Simulation summary

## monoclinic HfO2 in P21/c, Ti on Hf's site next to a vacancy of O, charge -1, spin 1/2, on the O site with 3 Hf at a mean 2.08 Å, about C1 symmetry, nucleus: O with 2 Hf at 2.02 to 2.09 Å and 1 Ti at 2.04 Å, 2.04 Å from the atom with the most spin
r²SCAN on HSE06 geometries results
remark: in a test radical the isotropic part was over 25% off the all-electron value
isotropic hyperfine parameter a for ¹⁷O: 5.55 MHz
axial component of the ¹⁷O hyperfine tensor, (A∥ − A_iso)/2: -1.24 MHz

## low quartz (SiO2), pair made of tin on the silicon site and boron on the silicon site (SnSi–BSi), charge 0, spin 1/2, about C1 symmetry, nucleus: O with 1 B at 1.49 Å and 1 Si at 1.65 Å, 2.1 Å from the atom with the most spin
HSE06 results
isotropic hyperfine parameter a for ¹⁷O: -40.0 MHz
axial component of the ¹⁷O hyperfine tensor, (A∥ − A_iso)/2: -72.6 MHz
nuclear quadrupole coupling constant of ¹⁷O: 8.38 MHz
electric field gradient asymmetry parameter: 0.48
Voronoi spin population of the atom: 0.435 electrons
s-orbital spin population in the atom's PAW sphere: 0.008 electrons